rhodium(IV) fluoride (space group Fdd2, orthorhombic), absolute temperature 300 K by r2SCAN meta-GGA -> lattice contribution to the thermal conductivity along a within one grain of size 100 nm 3.5 W/(m K), b-axis lattice thermal conductivity of a single 100 nm grain 4.5 W/(m K), c-axis κ$_{ph}$ within one 100 nm crystallite 2.0 W/(m K)
K$_{2}$MgF$_{4}$ (space group I4/mmm, tetragonal), absolute temperature 300 K by r2SCAN meta-GGA -> lattice heat conductivity 4.0 W/(m K), isotopically pure κ$_{ph}$ 4.0 W/(m K), κ$_{L}$ at 100 nm grain size 3.3 W/(m K), thermal diffusivity due to phonons 1.6 mm²/s, C$_{V}$ per unit volume 2.48 MJ/(m³ K), heat-capacity-weighted mean anharmonic linewidth relative to frequency (%) 3.6